First-principles data

[mBEEF] Ba₄SbAsH₂ (space group Imma) (remark: doubtful: it includes the strain energy of another functional's geometry): Ba₂SbH–Ba₂AsH mixing energy (P4/nmm endmembers as reference) = 8.591 meV per atom